When the monoclinic RbGeF₂Cl (010) surface [P2₁/m, #11] (15.0 Å thick film) is calculated with optB88-vdW, the ionization potential is 6.0 eV.
We ran AM05 on calcium-site bismuth in orthorhombic CaZnO₂ [Pnma, #62] (1 in every 8 substituted) and found that its calculated maximum gap around the Fermi energy is 2.282 eV and its calculated energy gap between occupied and unoccupied states is 0.000 eV.
When the monoclinic Cs₃IrF₆ (010) surface [C2/m, #12] (12.8 Å thick film) is calculated with HSE, the ionization potential is 4.7 eV.
We ran HSE on the orthorhombic YbBr₂ (010) surface [Pnnm, #58] (10.2 Å thick film) (remark: 4f levels left out) and found that its calculated direct gap E_g,dir is 5.601 eV.
When the (11-20) surface of Li2ZrF6 [P-31m] (5.0 Å film) is calculated with r²SCAN, the surface energy per unit area is 0.5 J m-2.
When monoclinic Au₄Ag₂CdSn₂ [Cm, #8] is calculated with r²SCAN, the D_calc is 12.56 g/cc, the average nearest-neighbor distance is 2.797 angstrom, the a-axis lattice constant is 9.273 angstrom, the b lattice parameter is 3.422 angstrom, the lattice parameter c is 11.49 angstrom and the β angle of the conventional unit cell is 101.1 degrees.
When the tetragonal Th₂NSbO (100) surface [I4̄m2, #119] (12.0 Å thick film) is calculated with GGA-PBEsol, the workfunction is 3.1 eV.
When ruthenium-site manganese in hexagonal NaBa₃Ru₂O₉ [P6₃/mmc, #194] (1 in every 4 substituted) is calculated with r²SCAN (remark: not the ground state), the substitutional energy is -1.7 eV.
We ran GGA-PBEsol on a neutral tin vacancy in hexagonal Zr₅Sn₃Si [P6₃/mcm, #193] (supercell of 36 atoms) and found that its density of states within about 0.4 eV of the Fermi energy is 0.670 states/eV per atom.
We ran r²SCAN on the monoclinic TiAl₆ (100) surface [C2/m, #12] (14.2 Å thick film) and found that its density of states within about 0.2 eV of the Fermi energy is 0.495 states/eV per atom.
We ran r2SCAN+D3(BJ) on thorium-site lanthanum in rhombohedral ThOI₂ [R3m, #160] (1 in every 7 substituted) and found that its a-axis lattice constant is 4.028 angstrom, its lattice parameter c is 24.95 angstrom, its avg. dopant–NN distance (3 neighbors) is 2.460 angstrom and its relative variation of the volume per atom is 0.839 %.
We ran r²SCAN on the (110) surface of BSi2As [I-42d] (7.2 Å film) and found that its calculated E_g is 0.0 eV.
When a film with its surfaces parallel to the (010) planes of Ag₂Cu₂TeO₆ (ca. 9 Å thick, in the ordered crystal's own setting, outermost Cu sites occupied by Zn) is calculated with r²SCAN, the ionization potential is 4.8 eV.
When the cubic GdCu (110) surface [Pm3̄m, #221] (12.2 Å thick film) is calculated with HSE, the density of states within about 0.2 eV of the Fermi energy is 0.694 states/eV per atom, the spin polarisation near the Fermi level is 15.69 % and the maximum local spin moment is 7.335 Bohr magnetons.
When tetragonal La₉AlSn₂ [P4/mmm, #123] is calculated with AM05, the density of states within about 0.4 eV of the Fermi energy is 1.227 states/eV per atom.
We ran SCAN+rVV10 on the trigonal Mg₆IrPd₂ (0001) surface [P3̄m1, #164] (8.5 Å thick film) and found that its surface energy per unit area is 1.2 J m-2.
When zirconium-site hafnium in hexagonal Zr₃Ti₃Sn₂Si [P6̄2m, #189] (1 in every 9 substituted) is calculated with r²SCAN, the substitutional energy is 0.3 eV.
We ran PET-OMat-S (machine-learned potential) on germanium-site iron (3-fold site) in rhombohedral ZrGe₂N₄ [R3m, #160] (1 in every 8 substituted) and found that its substitutional energy is 1.4 eV.
When a (11-20) film of KCuCl2 (about 10 Å thick (on the ordered crystal's own axes)) is calculated with GGA-PBEsol, the electron affinity (EA) is 2.2 eV.
When monoclinic NbCrTe₅ [P2₁/m, #11] is calculated with HSE, the net spin moment is 0.4 μ_B/atom.
We ran HSE on Cd substituting for Ga in Sr5Au2Ga [Fmmm] (1 in 4) and found that its density of states within about 0.4 eV of the Fermi energy is 0.610 states/eV per atom.
When rhombohedral MnNi₃TeSe₃ [R3m, #160] is calculated with HSE, the calculated E_g is 0.0 eV.
When the (11-20) surface of Li2Nb2Se3S [P3m1] (8.6 Å film) is calculated with r²SCAN, the ionization potential is 4.5 eV.
We ran vdW-DF3-opt1 on orthorhombic Ti₂ZnAl₃ [Cmmm, #65] (remark: doubtful: it includes the strain energy of another functional's geometry) and found that its E_form is -0.4 eV/atom.